First-principles data

Q: What does r2SCAN give for the (100) surface of Ga2AsCl (Pmn21) (8.0 Å film) (remark: doubtful: it includes the strain energy of another functional's geometry)?
A: The surface energy per unit area is 0.11 J/m^2.

Q: What does PBE give for the (001) surface of Na4IrO4 (I4/m) (4.7 Å film) (remark: doubtful: it includes the strain energy of another functional's geometry)?
A: The surface energy per unit area is 0.45 J/m^2.

Task: estimate the WC result for a (010)-oriented surface of ordered Sn<sub>0.5</sub>Si<sub>0.5</sub>O<sub>2</sub> (P2<sub>1</sub>2<sub>1</sub>2) (4.9 Å film) (remark: doubtful: it includes the strain energy of another functional's geometry).
Answer: surface energy per unit area 1.16 J/m^2

Q: What does PBEsol give for a (11-20)-oriented surface of In<sub>2</sub>GaN<sub>3</sub> (P3m1) (3.4 Å film)?
A: The surface energy per unit area is 1.18 J/m^2.

Task: estimate the PBE result for a (010)-oriented surface of ordered Hf<sub>0.5</sub>Zr<sub>0.5</sub>O<sub>2</sub> (P2<sub>1</sub>/m) (5.4 Å film).
Answer: surface energy per unit area 1.44 J/m^2

Task: estimate the PBE result for a (001)-oriented surface of C49 zirconium disilicide (9.1 Å film) (remark: doubtful: it includes the strain energy of another functional's geometry).
Answer: surface energy per unit area 1.54 J/m^2

Task: estimate the LDA result for the (100) surface of β-Ga2O3 (C2/m) (18.2 Å film) (remark: doubtful: it includes the strain energy of another functional's geometry).
Answer: surface energy per unit area 0.84 J/m^2

Task: estimate the rev-vdW-DF2 result for a (010)-oriented surface of PtPdSi<sub>2</sub> (Pmc2<sub>1</sub>) (6.1 Å film) (remark: doubtful: it includes the strain energy of another functional's geometry).
Answer: surface energy per unit area 2.17 J/m^2

Task: estimate the PET-OMat-S (machine-learned potential) result for the (010) surface of AlGa5As6 (Cm) (12.2 Å film).
Answer: surface energy per unit area 0.55 J/m^2

Q: What does r2SCAN give for the (0001) surface of InC (P63/mmc) (5.0 Å film) (remark: doubtful: it includes the strain energy of another functional's geometry)?
A: The surface energy per unit area is 0.51 J/m^2.

Task: estimate the PBE result for the (101) surface of HfWO4 (P4/mmm) (5.8 Å film).
Answer: surface energy per unit area 0.91 J/m^2

Q: What does r2SCAN give for the (100) surface of TiNiAl2 (I4/mmm) (6.5 Å film) (remark: doubtful: it includes the strain energy of another functional's geometry)?
A: The surface energy per unit area is 1.48 J/m^2.

Task: estimate the EAM (force field) result for a (111)-oriented surface of auricupride (AuCu<sub>3</sub>) (6.5 Å film).
Answer: surface energy per unit area 1.37 J/m^2

Task: estimate the PBE result for the (010) surface of Nb2AsP (Pc) (9.6 Å film).
Answer: surface energy per unit area 1.87 J/m^2

Task: estimate the PBEsol result for a (110)-oriented surface of pyrite-type zinc diselenide (Pa-3) (6.6 Å film).
Answer: surface energy per unit area 0.50 J/m^2

Q: What does PET-OMat-S (machine-learned potential) give for a (11-20)-oriented surface of TiTaC (R3m) (4.6 Å film)?
A: The surface energy per unit area is 2.98 J/m^2.